Computed values

GW (G0W0 from LDA) run on SrHfTeO6 (P312) finished: calculated band gap = 5.1 eV